Computed values

When interstitial H near the interface of SiO2 on Si0.5Ge0.5(001) strained to Si (within amorphous SiO2, 0.4 Å off interface 1, attached to 1 Si in charge state q = +1, to 1 Si in charge state q = -1) is calculated with HSE06 hybrid DFT (remark: one site in one model; shallow levels aren't counted; includes a wider rearrangement of the stack), the most stable defect charge state with the Fermi energy at the valence-band maximum of Si0.5Ge0.5 is 1 e and the most stable defect charge when the Fermi energy is at the bottom of the Si0.5Ge0.5 conduction band is -1 e.

We ran HSE06 hybrid DFT on a Ge vacancy near the interface of pseudomorphic Si0.5Ge0.5 on Si(001) (2.1 Å into the Si0.5Ge0.5 from interface 1, at a site bonded to 2 Ge + 2 Si) (remark: one site in one model; shallow levels aren't counted) and found that its most stable defect charge state with the Fermi energy at the valence-band maximum of Si0.5Ge0.5 is 0.00 e and its most stable defect charge when the Fermi energy is at the bottom of the Si0.5Ge0.5 conduction band is -2 e.